Relaxed structures from a DFT study of Ta on Si's site at the C core of the Frank partial of vacancy type in SiC (P63mc)

They can include metastable forms and reference structures, such as a clean host or a free molecule. Learned potentials proposed many of the starting structures, and made any amorphous part.

The defect in the dipole's cell (C360Si359Ta, charge -1), relaxed in r2SCAN:
720
Lattice="15.9459 -19.0004 0.0069 16.0182 19.0004 0.1043 0 0 12.3107" pbc="T T T"
Si 21.261 -10.88 0.048
C 15.933 -9.072 0.033
C 14.195 -6.486 0.047
C 21.249 -8.991 0.054
Si 19.47 -8.432 0.051
C 19.479 -6.544 0.069
Si 15.98 -5.928 0.064
Si 21.233 -5.865 0.073
C 16.033 -4.058 0.094
C 21.253 -3.999 0.09
C 10.711 -3.698 0.061
Si 17.796 -3.437 0.102
Si 12.555 -3.333 0.087
C 17.883 -1.565 0.138
C 12.747 -1.515 0.143
Si 16.144 -0.935 0.142
Si 21.362 -0.914 0.144
C 9.021 2.907 0.097
C 14.3 3.41 0.139
C 19.496 3.421 0.146
Si 10.758 3.759 0.123
Si 21.251 3.99 0.141
Si 16.036 4.055 0.137
C 10.701 5.615 0.101
Si 7.119 5.759 0.065
C 16.014 5.929 0.113
C 21.278 5.85 0.105
Si 12.464 6.378 0.106
Si 17.772 6.569 0.109
C 7.125 7.665 0.062
C 12.47 8.256 0.09
C 17.767 8.46 0.089
Si 10.66 8.683 0.081
Si 15.991 9.076 0.088
C 10.661 10.564 0.063
Si 11.054 -0.855 0.158
C 11.168 0.935 0.173
C 16.139 0.93 0.171
Si 9.376 1.092 0.239
Si 14.402 1.549 0.172
Si 19.543 1.55 0.209
C 21.279 0.916 0.294
C 25.257 0.461 1.349
C 4.444 -0.413 1.387
Si 0.784 0.318 1.442
Ta 6.706 0.275 1.43
C 16.782 -16.755 1.488
C 18.618 -14.199 1.537
C 13.232 -14.037 1.51
Si 15.032 -13.488 1.524
C 15.04 -11.568 1.55
C 9.73 -11.097 1.523
Si 13.285 -10.82 1.541
C 7.943 -8.386 1.51
Si 11.511 -8.141 1.542
C 6.158 -5.68 1.492
Si 7.963 -5.209 1.486
C 7.979 -3.295 1.457
C 2.606 -2.926 1.463
Si 4.44 -2.313 1.451
Si 24.23 -1.104 1.538
Si 27.183 0.531 1.485
Si 2.672 2.872 1.495
Si 20.405 -13.508 1.564
C 20.399 -11.578 1.581
Si 18.605 -10.993 1.569
C 18.595 -9.093 1.584
C 13.263 -8.927 1.557
C 23.923 -8.744 1.601
Si 16.827 -8.455 1.578
Si 22.116 -8.304 1.598
C 16.843 -6.566 1.6
C 22.116 -6.436 1.609
C 11.517 -6.259 1.558
Si 18.608 -5.936 1.61
Si 13.336 -5.827 1.588
Si 23.863 -5.712 1.6
C 18.648 -4.063 1.635
C 13.399 -3.98 1.627
C 23.842 -3.891 1.596
Si 15.183 -3.416 1.638
Si 20.397 -3.404 1.637
Si 9.799 -2.963 1.588
Si 25.495 -2.979 1.593
C 29.102 -2.936 1.572
C 30.882 -0.308 1.55
C 6.389 2.445 1.565
C 27.364 2.521 1.57
Si 29.187 3.026 1.586
Si 8.069 3.365 1.632
Si 23.879 3.802 1.578
C 8.045 5.257 1.615
C 23.934 5.647 1.592
Si 25.754 6.006 1.607
Si 9.785 6.108 1.636
Si 15.127 6.534 1.649
Si 20.416 6.507 1.641
C 9.799 7.989 1.622
Si 7.981 8.377 1.605
C 15.123 8.42 1.63
C 20.416 8.388 1.623
Si 23.993 8.726 1.614
Si 13.329 8.94 1.626
Si 18.653 9.073 1.624
C 13.316 10.839 1.607
C 18.635 10.966 1.607
Si 11.508 11.297 1.601
Si 22.199 11.416 1.61
Si 16.851 11.628 1.606
C 11.491 13.212 1.59
C 16.827 13.545 1.589
Si 13.212 14.085 1.584
Si 18.624 14.163 1.589
Si 14.964 16.752 1.564
C 15.291 -1.553 1.68
C 20.496 -1.544 1.676
C 9.992 -1.119 1.686
Si 13.563 -0.914 1.695
Si 18.737 -0.937 1.682
C 8.919 0.084 1.706
C 13.584 0.928 1.724
C 18.702 0.927 1.738
Si 16.964 1.561 1.712
C 11.684 3.322 1.681
C 16.9 3.438 1.68
C 22.094 3.359 1.685
Si 13.413 3.987 1.676
Si 18.644 4.055 1.68
C 13.375 5.84 1.65
C 18.643 5.93 1.652
Si 11.838 1.503 1.75
Si 22.17 1.514 1.872
Si 24.478 1.276 2.835
Si 3.55 0.276 2.943
C 14.037 -16.693 3.017
Si 15.874 -16.101 3.029
Si 8.843 -7.845 3.049
C 8.827 -5.949 3.036
Si 5.276 -4.981 3.024
C 5.28 -3.084 3.003
Si 7.106 -2.582 3.014
C 6.815 -0.757 3.027
C 1.689 -0.332 2.981
C 28.053 -0.271 3.048
C 3.589 2.235 3.026
C 15.912 -14.173 3.06
Si 17.713 -13.557 3.077
Si 12.382 -13.296 3.052
C 17.715 -11.634 3.102
C 12.382 -11.382 3.076
Si 15.941 -10.968 3.093
Si 21.261 -10.88 3.129
Si 10.636 -10.566 3.065
C 15.933 -9.072 3.111
C 21.25 -8.992 3.132
C 10.598 -8.675 3.074
Si 14.176 -8.363 3.102
Si 19.47 -8.432 3.128
Si 24.796 -8.041 3.142
C 14.195 -6.486 3.123
C 19.479 -6.545 3.146
C 24.797 -6.17 3.138
Si 15.98 -5.928 3.141
Si 10.651 -5.555 3.09
Si 26.518 -5.271 3.136
C 10.697 -3.686 3.127
Si 22.991 -3.317 3.134
C 26.489 -3.341 3.129
Si 28.153 -2.336 3.105
C 23.159 -1.421 3.108
Si 29.955 0.353 3.085
Si 5.402 2.956 3.077
C 24.698 3.094 3.096
Si 26.544 3.326 3.117
C 5.371 4.909 3.11
C 26.601 5.248 3.142
Si 7.117 5.758 3.148
Si 23.075 6.331 3.142
C 7.124 7.664 3.144
C 10.661 10.563 3.143
C 21.297 10.84 3.149
C 15.969 10.975 3.149
Si 14.17 11.549 3.143
Si 19.524 11.572 3.148
C 14.138 13.489 3.127
C 19.498 13.475 3.132
Si 15.919 14.182 3.125
C 15.887 16.11 3.108
Si 17.712 16.741 3.099
Si 21.234 -5.865 3.15
C 16.032 -4.058 3.172
C 21.253 -3.999 3.168
Si 17.796 -3.437 3.179
Si 12.541 -3.327 3.164
C 17.88 -1.564 3.216
C 12.688 -1.504 3.23
Si 16.139 -0.934 3.221
Si 21.363 -0.914 3.221
C 8.986 2.877 3.188
C 14.298 3.41 3.219
C 19.497 3.421 3.223
Si 10.73 3.739 3.212
Si 21.251 3.99 3.219
Si 16.035 4.055 3.215
C 10.691 5.604 3.182
C 16.012 5.928 3.192
C 21.278 5.85 3.183
Si 12.457 6.372 3.185
Si 17.771 6.569 3.188
C 23.076 8.203 3.151
C 12.468 8.252 3.168
C 17.767 8.459 3.168
Si 10.659 8.681 3.16
Si 21.319 8.954 3.159
Si 15.99 9.074 3.166
Si 10.968 -0.86 3.254
C 11.016 0.924 3.309
C 16.133 0.931 3.251
Si 9.158 0.999 3.325
Si 14.394 1.55 3.255
Si 19.544 1.551 3.286
C 21.28 0.916 3.371
Si 6.172 0.192 4.446
C 25.258 0.461 4.427
C 7.983 -3.358 4.542
C 2.594 -2.92 4.546
Si 4.415 -2.329 4.527
C 4.366 -0.373 4.524
Si 0.772 0.318 4.526
C 16.776 -16.756 4.566
C 18.613 -14.198 4.615
C 13.232 -14.037 4.587
Si 15.031 -13.489 4.602
Si 20.398 -13.501 4.647
C 15.04 -11.569 4.627
C 9.73 -11.098 4.601
Si 18.603 -10.992 4.648
Si 13.285 -10.82 4.619
C 13.263 -8.928 4.634
C 7.942 -8.389 4.587
Si 11.51 -8.141 4.617
C 11.515 -6.258 4.63
C 6.151 -5.693 4.569
Si 7.959 -5.243 4.569
Si 24.231 -1.104 4.615
C 30.877 -0.31 4.631
Si 27.184 0.53 4.563
C 6.311 2.289 4.6
C 27.364 2.521 4.647
Si 2.663 2.872 4.569
Si 14.961 16.75 4.643
C 20.395 -11.574 4.664
C 18.594 -9.092 4.661
C 23.923 -8.746 4.68
Si 16.827 -8.455 4.656
Si 22.116 -8.305 4.676
C 16.843 -6.566 4.677
C 22.116 -6.436 4.687
Si 18.609 -5.936 4.688
Si 13.336 -5.827 4.662
Si 23.863 -5.712 4.678
C 18.648 -4.063 4.712
C 13.396 -3.979 4.698
C 23.843 -3.891 4.674
Si 15.181 -3.415 4.713
Si 20.398 -3.404 4.714
Si 9.8 -3.011 4.675
Si 25.496 -2.979 4.671
C 29.1 -2.937 4.651
Si 29.187 3.025 4.664
Si 8.028 3.294 4.705
Si 23.879 3.801 4.656
C 8.024 5.217 4.695
C 23.934 5.647 4.669
C 13.373 5.839 4.728
C 18.643 5.93 4.73
Si 25.755 6.005 4.684
Si 9.774 6.093 4.713
Si 15.125 6.533 4.727
Si 20.416 6.507 4.72
C 9.795 7.98 4.7
Si 7.98 8.375 4.684
C 15.122 8.419 4.709
C 20.416 8.388 4.702
Si 23.993 8.724 4.691
Si 13.327 8.938 4.704
Si 18.652 9.072 4.706
C 13.316 10.838 4.686
C 18.634 10.965 4.692
Si 11.508 11.296 4.68
Si 22.194 11.408 4.689
Si 16.851 11.627 4.686
C 11.491 13.211 4.669
C 16.825 13.545 4.67
Si 13.211 14.085 4.663
Si 18.621 14.16 4.666
C 15.278 -1.551 4.753
C 20.497 -1.544 4.753
C 9.928 -1.18 4.829
Si 13.546 -0.913 4.767
Si 18.738 -0.937 4.758
C 13.56 0.929 4.795
C 18.703 0.928 4.814
Si 11.808 1.502 4.829
Si 16.966 1.562 4.787
C 11.68 3.321 4.758
C 16.901 3.439 4.756
C 22.095 3.36 4.762
Si 13.41 3.987 4.752
Si 18.645 4.055 4.757
Si 22.173 1.514 4.949
C 8.731 -0.067 5.044
C 7.252 -0.543 5.755
Si 24.479 1.276 5.911
Si 7.166 -2.509 6.019
C 14.036 -16.693 6.096
Si 15.872 -16.1 6.11
C 15.91 -14.173 6.139
Si 12.382 -13.297 6.13
Si 10.637 -10.567 6.142
Si 8.845 -7.853 6.128
C 8.832 -5.962 6.114
Si 5.305 -4.953 6.1
C 5.33 -3.012 6.073
C 1.672 -0.33 6.075
C 28.052 -0.271 6.127
Si 3.502 0.298 6.058
C 3.566 2.237 6.113
Si 5.387 2.915 6.138
Si 17.711 -13.557 6.155
C 17.714 -11.635 6.18
C 12.383 -11.383 6.153
Si 15.941 -10.969 6.171
Si 21.261 -10.881 6.207
C 15.933 -9.073 6.188
C 21.25 -8.993 6.211
C 10.6 -8.677 6.151
Si 14.176 -8.364 6.178
Si 19.471 -8.433 6.206
Si 24.796 -8.041 6.219
C 14.195 -6.487 6.198
C 19.48 -6.545 6.224
C 24.797 -6.17 6.216
Si 15.98 -5.928 6.217
Si 21.234 -5.866 6.228
Si 10.657 -5.57 6.171
Si 26.518 -5.271 6.214
C 16.033 -4.058 6.245
C 21.253 -3.999 6.245
C 10.707 -3.708 6.209
Si 12.546 -3.335 6.241
Si 22.991 -3.317 6.212
C 26.489 -3.341 6.208
Si 28.152 -2.336 6.184
C 23.159 -1.421 6.185
Si 29.952 0.353 6.166
C 24.698 3.094 6.174
Si 26.544 3.326 6.195
C 5.374 4.881 6.176
C 26.601 5.248 6.22
Si 7.114 5.745 6.223
Si 23.076 6.33 6.22
C 7.124 7.656 6.221
C 23.076 8.203 6.229
C 12.466 8.251 6.246
C 17.767 8.459 6.248
Si 10.657 8.679 6.237
Si 21.319 8.954 6.239
Si 15.99 9.075 6.245
C 10.66 10.561 6.22
C 21.299 10.84 6.231
C 15.969 10.977 6.229
Si 14.17 11.549 6.222
Si 19.533 11.582 6.226
C 14.139 13.49 6.206
C 19.518 13.5 6.209
Si 15.919 14.183 6.205
C 15.886 16.111 6.189
Si 17.707 16.744 6.186
Si 17.796 -3.437 6.255
C 17.88 -1.564 6.29
C 12.691 -1.51 6.308
Si 10.974 -0.873 6.34
Si 16.139 -0.934 6.291
Si 21.364 -0.914 6.298
C 16.131 0.931 6.32
Si 14.391 1.55 6.322
C 8.983 2.862 6.265
C 14.3 3.41 6.292
C 19.498 3.421 6.3
Si 10.73 3.741 6.285
Si 21.252 3.99 6.296
Si 16.036 4.056 6.29
C 10.687 5.603 6.259
C 16.013 5.929 6.269
C 21.278 5.85 6.261
Si 12.456 6.372 6.262
Si 17.771 6.569 6.266
C 11.033 0.916 6.394
C 21.283 0.916 6.448
Si 19.548 1.551 6.361
Si 9.206 1.013 6.489
Si 6.356 0.236 7.412
C 4.481 -0.355 7.542
C 25.256 0.462 7.504
C 16.774 -16.754 7.649
C 6.162 -5.677 7.645
Si 7.969 -5.225 7.633
C 7.999 -3.322 7.587
C 2.619 -2.904 7.62
Si 4.452 -2.304 7.602
Si 0.769 0.32 7.615
Si 27.182 0.531 7.642
C 18.613 -14.198 7.695
C 13.231 -14.037 7.666
Si 15.031 -13.489 7.68
Si 20.403 -13.516 7.721
C 15.04 -11.569 7.705
C 20.398 -11.584 7.739
C 9.731 -11.097 7.679
Si 18.605 -10.996 7.725
Si 13.285 -10.821 7.697
C 18.596 -9.095 7.739
C 13.265 -8.929 7.711
Si 16.827 -8.456 7.733
C 7.942 -8.391 7.665
Si 11.513 -8.145 7.696
C 11.521 -6.266 7.709
Si 13.339 -5.831 7.739
Si 25.495 -2.979 7.749
C 29.101 -2.936 7.729
Si 24.23 -1.104 7.693
C 30.876 -0.308 7.714
C 6.345 2.292 7.663
C 27.363 2.521 7.726
Si 2.659 2.877 7.656
Si 29.186 3.026 7.743
Si 23.879 3.802 7.734
C 23.934 5.648 7.747
C 11.491 13.212 7.746
C 16.835 13.553 7.746
Si 13.212 14.086 7.741
Si 18.634 14.173 7.744
Si 14.962 16.753 7.724
C 23.922 -8.746 7.757
Si 22.116 -8.304 7.753
C 16.843 -6.567 7.754
C 22.116 -6.436 7.765
Si 18.608 -5.936 7.765
Si 23.863 -5.712 7.756
C 18.648 -4.063 7.788
C 13.403 -3.983 7.774
C 23.842 -3.891 7.752
Si 15.186 -3.417 7.788
Si 20.398 -3.405 7.791
Si 9.821 -3.012 7.754
C 15.29 -1.553 7.826
C 20.498 -1.544 7.829
Si 13.563 -0.914 7.839
Si 18.74 -0.937 7.833
Si 8.039 3.303 7.784
C 11.686 3.322 7.828
C 16.904 3.438 7.831
C 22.095 3.36 7.84
Si 13.415 3.989 7.826
Si 18.647 4.055 7.834
C 8.028 5.218 7.772
C 13.374 5.841 7.804
C 18.644 5.93 7.808
Si 25.755 6.005 7.762
Si 9.775 6.095 7.791
Si 15.127 6.535 7.804
Si 20.417 6.508 7.798
C 9.795 7.981 7.777
Si 7.979 8.374 7.76
C 15.122 8.421 7.787
C 20.417 8.389 7.781
Si 23.993 8.724 7.77
Si 13.327 8.939 7.781
Si 18.654 9.076 7.782
C 13.316 10.839 7.763
C 18.638 10.973 7.768
Si 11.508 11.296 7.757
Si 22.199 11.415 7.766
Si 16.855 11.632 7.763
C 9.966 -1.183 7.915
C 13.58 0.928 7.867
C 18.707 0.927 7.887
Si 11.835 1.506 7.902
Si 16.971 1.562 7.857
Si 22.171 1.515 8.028
C 8.78 -0.074 8.156
C 7.307 -0.561 8.765
Si 24.477 1.276 8.99
C 5.35 -3.002 9.147
Si 7.191 -2.505 9.082
C 1.715 -0.325 9.139
Si 3.575 0.302 9.117
C 14.036 -16.691 9.175
Si 15.872 -16.099 9.191
C 15.911 -14.172 9.217
Si 17.712 -13.557 9.235
Si 12.382 -13.296 9.208
C 12.383 -11.382 9.231
Si 15.941 -10.969 9.249
Si 10.637 -10.566 9.221
C 10.6 -8.677 9.23
Si 8.846 -7.849 9.203
C 8.836 -5.955 9.184
Si 10.664 -5.571 9.248
Si 5.314 -4.944 9.178
C 28.05 -0.27 9.205
Si 29.951 0.354 9.245
C 3.589 2.237 9.187
Si 5.41 2.905 9.216
C 17.714 -11.636 9.258
Si 21.262 -10.882 9.282
C 15.934 -9.073 9.266
C 21.25 -8.993 9.287
Si 14.177 -8.365 9.257
Si 19.471 -8.433 9.283
Si 24.796 -8.041 9.296
C 14.196 -6.487 9.278
C 19.479 -6.545 9.302
C 24.797 -6.17 9.294
Si 15.981 -5.929 9.295
Si 21.233 -5.865 9.306
Si 26.518 -5.27 9.291
C 16.034 -4.059 9.324
C 21.252 -3.999 9.323
C 10.722 -3.712 9.284
Si 17.798 -3.437 9.332
Si 12.559 -3.336 9.317
Si 22.99 -3.317 9.29
C 26.488 -3.34 9.285
Si 28.152 -2.335 9.262
C 23.158 -1.42 9.263
C 8.999 2.861 9.342
C 24.698 3.094 9.252
Si 26.544 3.326 9.274
C 5.382 4.875 9.252
C 26.601 5.249 9.298
C 10.691 5.606 9.335
Si 7.116 5.75 9.298
C 16.016 5.93 9.345
C 21.278 5.85 9.338
Si 23.075 6.331 9.298
Si 12.459 6.374 9.339
Si 17.773 6.571 9.343
C 7.124 7.659 9.296
C 23.076 8.204 9.308
C 12.467 8.253 9.323
C 17.768 8.462 9.324
Si 10.658 8.68 9.314
Si 21.321 8.957 9.316
Si 15.991 9.078 9.321
C 10.66 10.562 9.297
C 21.302 10.846 9.307
C 15.972 10.98 9.305
Si 14.172 11.551 9.299
Si 19.537 11.588 9.303
C 14.143 13.493 9.282
C 19.527 13.507 9.286
Si 15.925 14.188 9.282
C 15.897 16.116 9.265
Si 17.726 16.751 9.263
C 17.887 -1.566 9.366
C 12.724 -1.513 9.38
Si 11.02 -0.868 9.411
Si 16.149 -0.935 9.366
Si 21.362 -0.914 9.376
C 16.149 0.93 9.392
Si 14.418 1.552 9.39
Si 19.544 1.55 9.44
C 14.307 3.412 9.366
C 19.496 3.421 9.378
Si 10.743 3.745 9.359
Si 21.251 3.99 9.374
Si 16.041 4.057 9.366
C 11.074 0.923 9.462
C 21.28 0.915 9.526
Si 9.25 1.013 9.578
Si 6.389 0.213 10.508
C 4.511 -0.361 10.619
C 25.256 0.462 10.583
C 16.784 -16.753 10.724
C 13.231 -14.036 10.743
C 7.945 -8.384 10.743
C 6.167 -5.674 10.722
Si 7.976 -5.225 10.707
C 8.02 -3.332 10.654
C 2.628 -2.901 10.697
Si 4.466 -2.304 10.682
Si 0.787 0.321 10.684
Si 27.182 0.531 10.72
Si 2.675 2.871 10.736
C 18.618 -14.2 10.771
Si 15.031 -13.488 10.758
Si 20.406 -13.513 10.796
C 15.04 -11.568 10.783
C 20.398 -11.581 10.813
C 9.73 -11.096 10.757
Si 18.605 -10.994 10.802
Si 13.285 -10.82 10.775
C 18.595 -9.094 10.817
C 13.264 -8.928 10.79
C 23.922 -8.745 10.834
Si 16.827 -8.455 10.811
Si 22.116 -8.304 10.83
Si 11.512 -8.143 10.775
C 16.842 -6.566 10.832
C 22.115 -6.436 10.842
C 11.519 -6.262 10.791
Si 18.608 -5.936 10.843
Si 13.339 -5.83 10.819
Si 23.863 -5.712 10.833
C 23.841 -3.891 10.83
Si 9.839 -3.01 10.824
Si 25.495 -2.979 10.826
C 29.103 -2.935 10.805
Si 24.23 -1.104 10.771
C 30.883 -0.306 10.783
C 6.369 2.293 10.752
C 27.363 2.522 10.803
Si 29.186 3.026 10.82
Si 23.879 3.802 10.811
C 8.03 5.231 10.846
C 23.934 5.648 10.825
Si 25.754 6.006 10.84
Si 7.98 8.377 10.836
Si 23.994 8.727 10.848
C 13.317 10.84 10.84
C 18.639 10.975 10.844
Si 11.508 11.297 10.834
Si 22.201 11.419 10.843
Si 16.856 11.633 10.84
C 11.492 13.213 10.823
C 16.838 13.555 10.823
Si 13.213 14.087 10.817
Si 18.638 14.177 10.823
Si 14.966 16.755 10.799
C 18.647 -4.063 10.867
C 13.404 -3.984 10.855
Si 15.189 -3.418 10.868
Si 20.397 -3.404 10.87
C 15.306 -1.556 10.903
C 20.497 -1.544 10.908
Si 13.585 -0.914 10.914
Si 18.738 -0.938 10.913
C 13.625 0.928 10.929
Si 11.9 1.521 10.95
Si 16.967 1.561 10.941
Si 8.054 3.321 10.857
C 11.703 3.334 10.9
C 16.901 3.438 10.911
C 22.094 3.359 10.918
Si 13.426 3.996 10.902
Si 18.645 4.055 10.912
C 13.381 5.846 10.881
C 18.644 5.93 10.885
Si 9.78 6.1 10.868
Si 15.13 6.537 10.881
Si 20.416 6.508 10.875
C 9.796 7.984 10.855
C 15.124 8.422 10.863
C 20.417 8.39 10.857
Si 13.329 8.941 10.858
Si 18.655 9.077 10.859
C 10.025 -1.184 10.964
C 18.704 0.927 10.968
Si 22.17 1.514 11.105
C 8.848 -0.092 11.187
C 7.419 -0.611 11.789
Si 7.2 -2.51 12.144
Si 24.477 1.276 12.068
C 5.352 -3.004 12.223
C 1.707 -0.326 12.206
Si 3.593 0.282 12.207
C 14.038 -16.692 12.25
Si 15.876 -16.1 12.265
C 15.912 -14.172 12.293
Si 17.714 -13.557 12.311
Si 12.382 -13.296 12.286
C 17.715 -11.635 12.335
C 12.382 -11.382 12.309
Si 15.941 -10.968 12.327
Si 10.636 -10.565 12.299
C 10.598 -8.674 12.308
Si 14.176 -8.363 12.335
Si 8.844 -7.842 12.284
C 8.83 -5.943 12.27
Si 10.658 -5.56 12.33
Si 5.314 -4.941 12.256
Si 28.154 -2.335 12.339
C 23.158 -1.42 12.342
C 28.053 -0.27 12.281
Si 29.956 0.354 12.319
C 3.603 2.233 12.268
Si 5.424 2.919 12.303
C 24.698 3.094 12.33
C 5.382 4.89 12.326
C 15.894 16.114 12.339
Si 17.724 16.75 12.339
Si 24.796 -8.041 12.374
C 24.797 -6.169 12.371
Si 26.518 -5.27 12.368
Si 22.99 -3.317 12.368
C 26.489 -3.34 12.362
Si 26.543 3.326 12.351
C 26.601 5.249 12.375
Si 23.075 6.331 12.375
C 23.076 8.205 12.384
Si 21.32 8.957 12.393
C 21.302 10.845 12.383
C 15.97 10.978 12.38
Si 14.171 11.551 12.376
Si 19.536 11.586 12.381
C 14.141 13.491 12.358
C 19.526 13.504 12.365
Si 15.923 14.186 12.358
